At the rev-vdW-DF2 level, a single Sc_Al defect 4.0 Å beneath the Al-terminated Al₃Ta(110) surface shows a height of Sc above the clean surface's top atoms of -3.91 Å, a displacement of Sc from the lattice site of 0.06 Å, a distance from Sc to the nearest Ta of 2.82 Å, a distance from Sc to the nearest Al of 2.86 Å, a Bader charge of Sc of 1.09 e and a largest displacement of a host atom of 0.22 Å.